{"compound": "SiO2", "space_group": "P3121", "system": "α-quartz structure, in tension along [2-1-13], other stresses relaxed", "method": "r²SCAN", "remark": "this method missed its lab check; the indices depend on the axes' setting, which may be turned 180° about c from the usual one", "ratio of theoretical strength to Young's modulus (σ_th/E)": 0.505}
{"compound": "the gas-phase dissociative electron attachment e⁻ + InMe(NMe2)2 → InMe(NMe2) + NMe2⁻", "method": "PBE0-D3(BJ)//ωB97X-D3(BJ)", "remark": "not checked against measurements", "thermochemical onset at 0 K [eV]": 1.92}
{"compound": "m-hafnium(IV) oxide", "system": "vacancy–Ti complex (V_O–Ti_Hf), charge 0, spin 1, on the O site with 3 Hf at a mean 2.08 Å, about C1 symmetry, nucleus: Hf with 6 O at 2.03 to 2.16 Å, 4.08 Å from the atom with the most spin", "method": "HSE06", "Voronoi spin population of the atom [electrons]": 0.146, "local s-channel spin population (PAW-sphere projection) [electrons]": 0.002, "atomic p spin population ρ_p (PAW sphere) [electrons]": 0.004, "d-projected spin magnetization within the atom's PAW sphere [electrons]": 0.048}
{"compound": "pristine Ru(0001)", "system": "surface Ru atom (bonded to 9 Ru, and to O of the adsorbate; level with the adsorbate-free surface's top heavy atom; one of 2 alike) beside intact adsorbed MeSO3H, at a coverage of 0.99/nm²", "method": "PBEsol ΔSCF on r2SCAN+rVV10 geometries", "remark": "its lab check passed, but had no case like this; at best metastable, as a reacted form is lower", "Ru 3d5/2 BE (vs. E_F, one-point calibration to experiment) [eV]": 279.79, "Ru 3d5/2 CLS relative to the substrate component [eV]": -0.20}
{"compound": "cleavage of CH₃NH* into CH₃* and NH* on PtSi(011) terminated by Si (axis convention b < a < c)", "method": "RPBE//rev-vdW-DF2", "forward barrier E_a,fwd, referenced to the adsorbed reactant [eV]": 2.88}
{"compound": "amorphous TiO₂ with 4.1 OH/nm²", "system": "reaction O-H* + HfCl4 → O-HfCl3* + HCl at a full inhibitor layer of acetic acid (bound by AcOH + OH* → C2H3O2* + H2O; 4.1 per nm²), less one molecule per cell,, 1.46 nm² supercell", "method": "r2SCAN+rVV10", "remark": "one patch of a glass that a learned potential made", "Bader charge of the reacting O atom at the transition state [e]": -1.22, "Bader charge of the reacting H atom at the transition state [e]": 0.50, "Bader charge of the reacting Hf atom at the transition state [e]": 2.47, "Bader charge of the reacting Cl atom at the transition state [e]": -0.58}
{"compound": "α-Al2O3", "space_group": "R-3c", "system": "vacancy of O next to interstitial H, charge 0, spin 1/2, about C1 symmetry, nucleus: Al with 5 O at 1.85 to 2.07 Å, 2.72 Å from the atom with the most spin", "method": "r2SCAN on HSE06 geometries", "remark": "this charge is never the stable one", "e²qQ/h of ²⁷Al [MHz]": 4.43, "Voronoi spin population of the atom [electrons]": 0.150}
{"compound": "bare W(110) surface", "system": "reaction Hf(NMe2)4 → Hf(NMe2)3* + NMe2* (Hf(NMe2)4 = tetrakis(dimethylamido)hafnium) at a full inhibitor layer of butylamine (bound by BuNH2 → C4H10N* + ½ H2; 6.1 per nm²), 1.48 nm² supercell", "method": "r2SCAN+rVV10", "remark": "not checked against measurements; a surface atom is drawn up, over an unknown barrier; from a constrained structure, not a true saddle", "apparent barrier (transition state vs. separated reactants) [eV]": 8.96, "barrier height measured from the adsorbed state [eV]": 9.56, "change in transition-state energy on inhibition, inhibited minus uninhibited, most favourable site on each surface [eV]": 12.54}